Simulation summary

formula	space group	system	functional	remark	result
MnCdV2O7	C2	-	r2SCANh	not the ground state; doubtful: the result may owe much to the strain of another method's geometry	calculated band gap Eg 0.93 eV
IrCoCdSi(110) surface	P4mm, #99	8.0 Å thin film	DFT-LDA	-	density of electronic states g(E) within roughly 0.2 eV on either side of the Fermi level 0.830 states/eV per atom; near-EF spin polarization -27.28 %; maximum local spin moment 0.550 μB